compound	case	theory	remark	potential energy (relative to the slab at rest and the projectile far away) [eV]
clean Si(100) surface with the p(2×2) buckled-dimer reconstruction	one impact of a neutral 50 eV Ne atom, incident along the normal, aimed at a point 0.1 Å from the highest Si atom, on a line that passes 0.10 Å from Si at the top and 1.82 Å from Si 1.4 Å below the top, slab at 0 K, at the moment of the greatest force on the projectile	r2SCAN meta-GGA	not checked against measurements; the pseudopotentials make the closest collision's repulsion too low; one trajectory, not a mean	27.76